Relaxed structures from a DFT study of S on As's site at the Al core of the 30° Shockley partial in AlAs (F-43m)

They can include metastable forms and reference structures, such as a clean host or a free molecule. Learned potentials proposed many of the starting structures, and made any amorphous part.

The defect in the dipole's cell (Al288As287S, charge -1), relaxed in r2SCAN:
576
Lattice="21.4726 -19.6914 0.9582 20.3661 19.6914 -0.876 0 0 16.0645" pbc="T T T"
As 12.509 9.412 -0.382
Al 14.841 10.232 -0.264
Al 28.775 10.246 -0.307
As 17.215 6.138 -0.212
As 24.189 6.136 -0.176
Al 19.538 6.95 -0.176
Al 26.498 6.955 -0.228
As 19.515 9.409 -0.187
As 26.47 9.407 -0.23
Al 21.837 10.227 -0.18
As 14.865 12.707 -0.241
Al 17.205 13.505 -0.157
Al 24.161 13.509 -0.168
Al 24.256 3.681 -0.12
As 21.841 12.685 -0.141
As 17.261 15.967 -0.065
As 24.185 15.965 -0.086
Al 22.09 0.403 0.024
Al 19.596 16.803 -0.039
Al 26.904 -2.862 0.224
Al 13.015 -2.919 0.261
As 29.338 -6.957 0.383
As 31.684 -3.607 0.377
Al 10.757 -6.306 0.466
Al 31.664 -6.095 0.477
As 10.782 -3.902 0.474
As 8.409 -7.009 0.604
Al 6.13 -2.883 0.736
Al 34.029 -2.825 0.834
As 6.176 -0.421 0.942
Al 3.928 0.43 0.989
As 41.205 -0.423 1.062
Al 38.925 0.42 1.127
As 34.184 -0.374 1.184
As 4.232 2.881 1.22
Al 6.611 3.646 1.303
As 6.656 6.122 1.384
Al 34.534 3.754 1.487
As 34.586 6.197 1.522
Al 9.002 6.915 1.548
As 32.229 3.024 1.642
Al 11.342 10.253 1.605
As 11.44 2.801 1.656
As 13.705 6.132 1.7
Al 29.954 7.007 1.659
As 29.944 9.447 1.679
As 9.602 -0.632 1.782
Al 13.758 3.663 1.773
Al 27.718 3.687 1.832
As 20.711 6.137 1.839
As 27.663 6.144 1.773
Al 16.032 6.952 1.781
Al 23.026 6.954 1.833
As 16.017 9.419 1.757
As 22.998 9.41 1.824
Al 18.348 10.227 1.817
Al 25.314 10.23 1.787
As 25.31 12.682 1.823
As 30.075 -0.433 1.925
As 18.464 2.864 1.882
As 25.42 2.859 1.893
Al 20.776 3.679 1.898
As 18.361 12.689 1.853
Al 20.687 13.509 1.874
Al 23.051 16.806 1.94
As 23.263 -0.42 2.042
Al 11.805 0.37 2.007
Al 18.628 0.409 2.03
Al 25.565 0.404 2.005
As 20.728 15.969 1.959
As 16.344 -0.42 2.052
As 18.74 -16.814 2.21
Al 21.063 -15.982 2.175
As 21.137 -13.523 2.249
As 21.084 -3.691 2.181
Al 16.45 -2.876 2.192
Al 23.398 -2.875 2.182
Al 16.528 -12.686 2.312
Al 23.464 -12.704 2.26
As 16.533 -10.234 2.338
As 23.489 -10.243 2.283
Al 18.847 -9.419 2.288
Al 25.819 -9.437 2.33
As 18.826 -6.963 2.271
As 25.81 -6.973 2.297
Al 14.195 -6.172 2.336
Al 21.141 -6.148 2.25
As 14.164 -3.72 2.276
As 28.094 -3.693 2.271
Al 30.412 -2.836 2.313
Al 32.197 0.676 2.303
Al 28.137 -6.154 2.367
Al 9.599 -3.02 2.428
As 30.494 -10.289 2.464
Al 11.908 -9.475 2.457
As 11.909 -7.047 2.473
As 32.835 -6.953 2.513
Al 7.257 -6.185 2.63
Al 35.176 -6.163 2.724
As 7.267 -3.74 2.702
As 35.232 -3.697 2.813
Al 37.587 -2.888 2.912
Al 7.55 0.334 2.904
As 2.767 -0.421 2.963
Al 0.499 0.423 3.021
As 37.793 -0.432 3.12
Al 35.501 0.381 3.205
As 7.83 2.789 3.297
As 35.656 2.855 3.446
Al 10.2 3.571 3.612
As 10.182 6.066 3.582
Al 33.43 7.013 3.553
As 12.512 9.414 3.636
Al 31.135 3.836 3.684
As 31.103 6.265 3.669
Al 12.507 6.932 3.687
Al 28.783 10.253 3.704
As 14.96 2.859 3.818
As 28.886 2.863 3.828
As 17.215 6.143 3.805
As 24.193 6.138 3.839
Al 19.539 6.952 3.841
Al 26.502 6.966 3.785
As 19.517 9.412 3.827
As 26.475 9.418 3.784
Al 14.845 10.231 3.758
Al 21.839 10.231 3.836
As 14.868 12.701 3.784
Al 24.166 13.516 3.844
As 21.946 2.859 3.918
Al 17.276 3.681 3.871
Al 24.252 3.68 3.894
As 21.846 12.69 3.871
Al 17.204 13.509 3.865
As 24.202 15.972 3.916
As 26.691 -0.422 4.047
Al 15.154 0.403 4.03
Al 22.084 0.403 4.036
Al 28.987 0.387 3.97
As 17.258 15.971 3.96
Al 19.595 16.805 3.985
As 12.879 -0.436 4.085
As 19.783 -0.414 4.058
As 22.205 -16.809 4.173
Al 17.593 -15.99 4.235
Al 24.548 -15.984 4.188
As 17.603 -3.689 4.215
As 24.577 -3.698 4.212
Al 19.907 -2.87 4.178
Al 26.895 -2.87 4.247
As 17.668 -13.529 4.304
As 24.623 -13.522 4.267
Al 19.985 -12.704 4.267
Al 26.968 -12.729 4.338
As 26.996 -10.256 4.348
As 20.003 -10.245 4.292
Al 22.324 -9.427 4.289
As 15.35 -6.965 4.348
As 22.309 -6.968 4.266
Al 24.632 -6.156 4.291
Al 17.658 -6.144 4.279
Al 12.982 -2.892 4.265
Al 15.372 -9.415 4.357
Al 29.331 -9.438 4.449
As 29.343 -6.956 4.396
As 31.701 -3.595 4.383
As 13.064 -10.236 4.463
Al 10.736 -6.205 4.468
Al 31.669 -6.089 4.487
As 10.718 -3.774 4.457
As 8.413 -6.996 4.615
Al 6.151 -2.866 4.742
Al 34.074 -2.856 4.828
As 6.231 -0.406 4.87
Al 32.276 0.669 4.893
Al 3.965 0.423 4.955
As 41.207 -0.422 5.112
Al 38.917 0.413 5.169
As 4.245 2.877 5.222
As 34.41 -0.446 5.253
Al 6.629 3.632 5.298
As 6.663 6.114 5.386
Al 34.56 3.759 5.478
As 34.596 6.202 5.533
Al 9.006 6.915 5.559
Al 11.343 10.256 5.621
As 9.458 -0.553 5.748
As 11.434 2.807 5.683
As 32.275 2.998 5.658
As 13.704 6.134 5.72
Al 29.951 7.033 5.696
As 29.94 9.473 5.708
Al 13.746 3.664 5.796
Al 27.71 3.698 5.819
As 27.662 6.157 5.787
Al 16.032 6.952 5.8
Al 23.027 6.954 5.847
As 16.022 9.418 5.777
As 22.999 9.411 5.839
Al 18.352 10.228 5.833
Al 25.315 10.234 5.803
As 25.311 12.686 5.837
As 18.458 2.864 5.901
As 25.413 2.863 5.907
Al 20.773 3.677 5.916
As 20.71 6.136 5.856
As 18.372 12.69 5.867
Al 20.699 13.513 5.889
As 30.276 -0.362 5.966
Al 18.595 0.408 6.048
Al 25.532 0.407 6.035
As 20.753 15.973 5.971
Al 23.083 16.812 5.951
As 16.292 -0.41 6.077
As 23.239 -0.423 6.063
Al 11.637 0.355 6.058
As 18.736 -16.817 6.227
Al 21.061 -15.986 6.193
As 21.079 -3.692 6.198
Al 16.419 -2.866 6.211
Al 23.392 -2.876 6.2
As 21.139 -13.525 6.266
Al 16.535 -12.681 6.325
Al 23.467 -12.705 6.277
As 23.494 -10.242 6.299
Al 18.848 -9.417 6.304
Al 25.824 -9.43 6.343
As 18.825 -6.962 6.286
As 25.821 -6.964 6.311
Al 21.139 -6.148 6.267
As 14.122 -3.689 6.297
As 28.122 -3.671 6.283
Al 30.444 -2.795 6.314
As 16.536 -10.23 6.353
Al 14.174 -6.142 6.356
Al 28.15 -6.139 6.379
Al 9.548 -2.853 6.446
As 30.495 -10.289 6.478
Al 11.891 -9.413 6.478
As 11.868 -6.964 6.497
As 32.834 -6.95 6.528
Al 7.255 -6.174 6.641
Al 35.176 -6.167 6.749
As 7.267 -3.737 6.709
As 35.227 -3.702 6.851
Al 37.58 -2.885 6.936
Al 7.545 0.373 6.877
As 2.851 -0.415 6.979
Al 0.562 0.417 7.039
As 37.763 -0.426 7.176
Al 35.478 0.437 7.288
As 7.808 2.822 7.321
As 35.659 2.891 7.473
Al 10.181 3.584 7.622
As 10.179 6.078 7.601
Al 33.429 7.005 7.558
Al 31.116 3.763 7.669
As 31.115 6.21 7.675
Al 12.507 6.934 7.705
As 12.513 9.418 7.653
Al 28.779 10.276 7.727
As 14.947 2.858 7.839
As 28.851 2.891 7.833
As 17.213 6.139 7.823
Al 26.502 6.966 7.804
As 19.519 9.412 7.844
As 26.476 9.423 7.803
Al 14.848 10.229 7.777
As 14.876 12.701 7.805
Al 29.029 0.446 7.917
As 21.949 2.86 7.936
Al 17.267 3.676 7.891
Al 24.256 3.684 7.912
As 24.192 6.141 7.857
Al 19.537 6.951 7.857
Al 21.842 10.233 7.852
As 21.853 12.693 7.888
Al 17.214 13.504 7.879
Al 24.175 13.522 7.862
As 24.219 15.98 7.94
As 26.736 -0.411 8.035
As 17.279 15.966 7.966
Al 19.616 16.803 7.996
As 12.783 -0.42 8.136
As 19.774 -0.416 8.066
Al 15.084 0.402 8.067
Al 22.075 0.404 8.055
As 22.22 -16.812 8.185
Al 24.562 -15.991 8.194
As 17.592 -3.69 8.222
As 24.587 -3.692 8.224
Al 19.898 -2.871 8.19
Al 17.605 -15.984 8.255
As 17.673 -13.525 8.319
As 24.629 -13.527 8.28
Al 19.99 -12.703 8.282
Al 26.972 -12.726 8.34
As 20.008 -10.243 8.306
Al 22.329 -9.425 8.304
As 22.315 -6.966 8.28
Al 24.638 -6.152 8.304
Al 17.651 -6.145 8.29
Al 12.937 -2.867 8.301
Al 26.907 -2.862 8.253
As 26.997 -10.254 8.359
Al 15.368 -9.416 8.367
As 15.342 -6.965 8.354
As 29.342 -6.955 8.412
As 31.686 -3.598 8.4
As 13.057 -10.236 8.462
Al 29.332 -9.437 8.462
Al 10.695 -6.105 8.507
Al 31.667 -6.089 8.501
As 10.636 -3.647 8.516
As 8.402 -6.973 8.638
Al 6.179 -2.877 8.759
Al 34.039 -2.84 8.843
As 6.358 -0.419 8.898
Al 4.064 0.415 8.983
As 41.241 -0.425 9.119
Al 38.953 0.414 9.172
As 4.253 2.878 9.238
As 34.223 -0.395 9.258
Al 6.614 3.677 9.307
As 6.659 6.148 9.401
Al 34.54 3.744 9.507
As 34.59 6.189 9.547
Al 9.007 6.927 9.578
Al 11.347 10.261 9.638
As 11.402 2.792 9.698
As 32.235 3.012 9.674
As 13.697 6.121 9.738
Al 29.957 7.017 9.694
As 29.941 9.461 9.712
Al 13.727 3.647 9.815
As 27.665 6.151 9.805
Al 16.026 6.943 9.818
As 16.02 9.411 9.795
Al 18.351 10.224 9.85
Al 25.315 10.237 9.82
As 18.456 2.862 9.916
As 25.422 2.862 9.926
Al 20.77 3.678 9.93
Al 27.72 3.693 9.862
As 20.709 6.136 9.872
Al 23.025 6.956 9.864
As 22.999 9.413 9.856
As 18.373 12.688 9.886
As 25.313 12.69 9.859
Al 20.701 13.512 9.905
As 30.093 -0.411 9.965
Al 25.568 0.407 10.037
As 20.756 15.973 9.991
Al 23.086 16.813 9.97
As 16.298 -0.417 10.075
As 23.265 -0.42 10.067
Al 18.595 0.405 10.053
As 18.75 -16.819 10.243
Al 21.075 -15.988 10.207
As 21.084 -3.692 10.206
Al 16.415 -2.871 10.22
Al 23.397 -2.875 10.211
Al 11.592 0.35 10.168
As 21.143 -13.528 10.281
Al 16.531 -12.688 10.338
Al 23.472 -12.707 10.29
As 23.494 -10.245 10.314
Al 18.848 -9.42 10.316
As 18.826 -6.965 10.294
As 25.817 -6.971 10.327
Al 21.141 -6.148 10.278
As 14.119 -3.699 10.301
As 28.103 -3.687 10.303
Al 30.418 -2.818 10.33
Al 32.241 0.657 10.31
As 16.535 -10.237 10.361
Al 25.824 -9.435 10.357
Al 14.174 -6.148 10.365
Al 28.144 -6.149 10.395
As 30.498 -10.277 10.496
Al 11.888 -9.414 10.473
As 11.865 -6.965 10.485
As 32.841 -6.94 10.543
Al 9.565 -2.845 10.636
Al 7.258 -6.167 10.671
Al 35.182 -6.162 10.764
As 7.273 -3.727 10.752
As 35.247 -3.678 10.844
Al 37.614 -2.898 10.942
As 2.873 -0.412 10.982
Al 0.579 0.417 11.048
Al 7.491 0.403 10.966
As 37.79 -0.441 11.176
Al 35.51 0.379 11.23
As 9.648 -0.524 11.281
As 7.767 2.856 11.33
As 35.649 2.837 11.492
Al 10.153 3.572 11.636
As 10.173 6.071 11.619
Al 33.429 7.012 11.561
Al 31.142 3.822 11.714
As 31.106 6.252 11.701
Al 12.5 6.926 11.721
As 12.512 9.413 11.669
Al 28.781 10.252 11.739
As 17.212 6.136 11.839
Al 26.499 6.966 11.817
As 26.472 9.418 11.817
Al 14.844 10.227 11.792
As 14.872 12.703 11.82
As 14.951 2.844 11.853
As 21.947 2.858 11.947
As 28.887 2.865 11.863
Al 17.267 3.675 11.906
Al 24.251 3.681 11.925
As 24.191 6.138 11.87
Al 19.536 6.949 11.873
As 19.517 9.409 11.86
Al 21.839 10.229 11.868
As 21.848 12.688 11.906
Al 17.212 13.502 11.896
Al 24.168 13.516 11.881
Al 28.994 0.391 12.007
As 17.272 15.965 11.992
As 24.205 15.974 11.965
Al 19.61 16.802 12.012
As 19.79 -0.417 12.065
As 26.7 -0.422 12.083
Al 15.168 0.39 12.099
Al 22.087 0.403 12.056
As 22.225 -16.811 12.204
Al 24.566 -15.99 12.212
As 17.604 -3.695 12.225
As 24.58 -3.698 12.241
Al 19.907 -2.872 12.199
As 12.897 -0.443 12.171
Al 17.602 -16.003 12.267
As 17.665 -13.539 12.331
As 24.632 -13.524 12.297
Al 19.985 -12.71 12.295
As 20.003 -10.249 12.32
Al 22.325 -9.43 12.318
As 22.311 -6.97 12.295
Al 24.634 -6.157 12.321
Al 17.658 -6.149 12.299
Al 12.979 -2.893 12.333
Al 26.898 -2.87 12.277
Al 26.972 -12.715 12.363
As 27.001 -10.242 12.379
Al 15.373 -9.421 12.376
As 15.352 -6.973 12.358
As 29.353 -6.937 12.429
As 31.711 -3.558 12.419
As 13.063 -10.239 12.455
Al 29.338 -9.425 12.481
Al 10.733 -6.207 12.545
Al 31.685 -6.076 12.519
As 10.711 -3.779 12.583
As 8.41 -6.998 12.655
Al 6.158 -2.874 12.784
Al 34.083 -2.872 12.85
Al 32.307 0.649 12.898
As 6.275 -0.411 12.953
Al 4.002 0.421 13.031
As 41.228 -0.423 13.12
Al 38.942 0.422 13.192
S 34.436 -0.435 13.264
As 4.238 2.881 13.266
Al 6.599 3.68 13.332
As 6.654 6.148 13.426
Al 34.557 3.776 13.505
As 34.592 6.21 13.553
Al 9.003 6.925 13.593
As 11.385 2.758 13.708
As 32.29 2.964 13.694
Al 29.947 7.019 13.724
As 29.94 9.455 13.735
Al 11.345 10.259 13.652
Al 13.722 3.623 13.825
As 13.689 6.103 13.752
As 27.657 6.149 13.818
Al 16.019 6.934 13.832
As 16.015 9.404 13.808
Al 25.311 10.224 13.837
As 18.468 2.863 13.929
As 25.41 2.861 13.937
Al 20.779 3.679 13.946
Al 27.706 3.694 13.853
As 20.711 6.136 13.887
Al 23.026 6.951 13.879
As 22.995 9.407 13.873
Al 18.346 10.218 13.865
As 18.367 12.681 13.902
As 25.302 12.674 13.876
Al 20.693 13.506 13.922
As 30.317 -0.365 14.003
As 20.741 15.966 14.007
Al 23.064 16.809 13.989
As 16.376 -0.428 14.092
As 23.238 -0.425 14.087
Al 11.6 0.311 14.142
Al 18.651 0.408 14.071
Al 25.529 0.405 14.066
Al 21.075 -15.984 14.221
As 21.08 -3.693 14.222
Al 16.453 -2.882 14.237
Al 23.393 -2.878 14.228
As 18.748 -16.814 14.26
As 21.141 -13.524 14.296
Al 23.471 -12.704 14.305
As 23.494 -10.241 14.33
Al 18.848 -9.419 14.331
As 18.825 -6.965 14.31
As 25.823 -6.963 14.344
Al 21.139 -6.149 14.295
As 14.168 -3.729 14.316
As 28.124 -3.668 14.316
Al 16.536 -12.684 14.352
As 16.535 -10.234 14.376
Al 25.826 -9.43 14.378
Al 14.199 -6.177 14.382
Al 28.152 -6.137 14.414
Al 30.446 -2.8 14.367
As 30.496 -10.279 14.513
Al 11.908 -9.479 14.491
As 11.913 -7.054 14.501
As 32.835 -6.942 14.562
Al 9.565 -3.024 14.646
Al 7.248 -6.202 14.682
Al 35.17 -6.147 14.769
As 7.242 -3.762 14.768
As 35.219 -3.657 14.881
Al 37.59 -2.885 14.961
As 2.817 -0.417 15.008
Al 7.348 0.405 15.033
Al 0.541 0.422 15.062
As 37.732 -0.42 15.169
As 9.537 -0.626 15.264
Al 35.463 0.454 15.332
As 7.772 2.839 15.349
As 35.65 2.899 15.494
As 10.172 6.066 15.632
Al 33.43 6.988 15.591
Al 10.169 3.569 15.654
Al 31.113 3.751 15.704
As 31.114 6.198 15.699
Al 12.502 6.926 15.733
As 14.963 2.848 15.863
As 28.848 2.882 15.864
Al 17.278 3.678 15.917
Al 29.034 0.438 15.953
As 21.951 2.859 15.967
As 12.964 -0.464 16.099
As 19.797 -0.418 16.103
As 26.734 -0.412 16.061
Al 15.215 0.397 16.074
As 22.214 -16.809 16.223
Al 24.553 -15.984 16.236
Al 19.915 -2.873 16.223
Al 17.608 -15.982 16.284
As 24.624 -13.522 16.316
Al 19.986 -12.702 16.313
As 20.003 -10.242 16.338
Al 22.325 -9.425 16.335
As 22.311 -6.965 16.311
Al 17.664 -6.153 16.323
Al 24.635 -6.152 16.337
As 17.614 -3.699 16.255
As 24.584 -3.692 16.256
As 17.666 -13.523 16.351
Al 26.967 -12.726 16.39
As 26.995 -10.254 16.399
Al 15.374 -9.433 16.399
As 15.359 -6.983 16.387
As 13.067 -10.265 16.491
Al 29.329 -9.438 16.499
